{"formula": "ZrMoS3Te", "sg": "P3m1", "xc": "PBEsol+DMFT", "max. long-lived d moment (PM state) [μB]": 0.078, "maximum equal-time d-shell moment [μB]": 1.748, "m*/m_band": 1.017}
{"formula": "CuCd2GaSe4", "sg": "I-4", "xc": "SevenNet-l3i5 (machine-learned potential)", "mean atomic volume [A^3/atom]": 26.1}
{"formula": "TaRh2Cu", "sg": "Pmmm", "xc": "MACE-MPA-0 (machine-learned potential)", "lowest optical-branch frequency at the BZ center (negative for an imaginary mode) [cm-1]": 106.8}
{"formula": "ScSe2", "sg": "P-1", "xc": "DFT-r2SCAN", "mean atomic volume [A^3/atom]": 24.5}
{"formula": "InGa3PBi3", "sg": "Amm2", "xc": "PET-MAD-S 1.6 (machine-learned potential)", "heat of formation [eV per atom]": -0.02}
{"formula": "SrLaAgAl", "sg": "F-43m", "xc": "DFT-PBEsol", "density of electronic states g(E) within roughly 0.2 eV on either side of the Fermi level [states/eV per atom]": 0.738, "average Fermi velocity [10⁵ m/s]": 4.007, "VRH shear modulus G [GPa]": 20.12, "Young's modulus (Voigt–Reuss–Hill average) [GPa]": 52.49, "C11 [GPa]": 59.13, "C12 [GPa]": 37.53}
{"formula": "ordered MgS0.25Te0.75", "sg": "Cm", "case": "-1% biaxial strain parallel to (001)", "xc": "PBEsol+D3(BJ)", "strain energy Es [meV per atom]": 0.821, "average in-plane stress (σxx + σyy)/2 (tensile > 0) [GPa]": -0.445}
{"formula": "La2PtCuZn4", "sg": "Amm2", "xc": "PET-MAD-S 1.6 (machine-learned potential)", "remark": "without LO-TO splitting", "highest phonon wavenumber at q = 0 (without LO–TO splitting) [cm-1]": 170}
{"formula": "CsKPdCl4", "sg": "Pmmm", "case": "+1.5% biaxial strain in the (001) plane", "xc": "DFT-PBEsol", "strain energy Es [meV per atom]": 1.119, "average in-plane stress (σxx + σyy)/2 (tensile > 0) [GPa]": 0.359}
{"formula": "Ge2C3", "sg": "C2/m", "xc": "DFT-HSE06", "heat of formation [eV per atom]": 1.01}
{"formula": "NbWCuAl3", "sg": "R3m", "xc": "DFT-PBEsol", "mean atomic volume [A^3/atom]": 14.3}
{"formula": "Co2NiRu5", "sg": "I4/mmm", "xc": "DFT-r2SCAN", "heat of formation [eV per atom]": 0.21}
{"formula": "ZrIn2Ga", "sg": "I4/mmm", "xc": "PET-MAD-S 1.6 (machine-learned potential)", "mean atomic volume [A^3/atom]": 20.4}
{"formula": "RbCa2Cl5", "sg": "Immm", "case": "at 3 GPa", "xc": "r²SCAN+D3(BJ)", "static εr": 6.3}
{"formula": "Ba2PtSe", "sg": "R-3m", "xc": "DFT-PBEsol", "bulk elastic modulus [GPa]": 42}
{"formula": "AuSnSb2", "sg": "Cmmm", "case": "at 0.5 GPa", "xc": "DFT-HSE06", "theoretical bandgap energy [eV]": 0.00}
{"formula": "Ti2Pt2NiCuAl2", "sg": "P-4m2", "xc": "optB86b-vdW", "mean atomic volume [A^3/atom]": 14.2}
{"formula": "CdHg2ZnTe3S", "sg": "Cm", "xc": "DFT-HSE06", "electron effective mass [m_e]": 0.07}
{"formula": "HfGeO4", "sg": "Pmn21", "xc": "DFT-PBEsol", "theoretical smallest direct gap [eV]": 2.398}
{"formula": "Ti2MoGa", "sg": "P4/mmm", "xc": "DFT-PBEsol", "⟨ρλ⟩ (orientational average) [10⁻¹⁶ Ω m²]": 11.75, "(ρλ)_ab [10⁻¹⁶ Ω m²]": 10.34, "ρλ along the c-axis [10⁻¹⁶ Ω m²]": 16.16, "Poisson's ratio (Hill)": 0.324, "polycrystalline P-wave velocity [km s⁻¹]": 5.778, "vt (polycrystal) [km s⁻¹]": 2.947}
{"formula": "TiV2Si6", "sg": "C222", "case": "constrained to the TiNb2Si6 lattice", "xc": "DFT-r2SCAN", "λe-ph": 0.273, "electron mean free path (EMFP) at 300 K [nm]": 9.347}
{"formula": "ordered GaP0.2As0.8", "sg": "I-4", "xc": "DFT-PBEsol", "remark": "without LO-TO splitting", "highest phonon wavenumber at q = 0 (without LO–TO splitting) [cm-1]": 349}
{"formula": "ordered AlP0.75As0.25", "sg": "R3m", "xc": "PET-OMAD-S+D3(BJ) (machine-learned potential)", "mean atomic volume [A^3/atom]": 20.5}
{"formula": "PdNiGe", "sg": "P4/nmm", "case": "-1% axial strain in the [001] direction", "xc": "DFT-r2SCAN", "mean atomic volume [A^3/atom]": 13.5}